Calculated properties

Task: estimate the DFT-HSE06 result for a Nb dopant on a Hf site (Nb_Hf) in monoclinic hafnia (charge 0, spin 1/2, about C1 symmetry, nucleus: Hf with 7 O at 2.04 to 2.24 Å, 3.41 Å from the atom with the most spin) (remark: hardly checked against measurements for such a metal; the isotropic part lacks core polarization).
Answer: principal ¹⁷⁷Hf hyperfine value (smallest in size) 19.8 MHz, principal ¹⁷⁷Hf hyperfine value (middle in size) 20.6 MHz and principal ¹⁷⁷Hf hyperfine value (largest in size) 21.7 MHz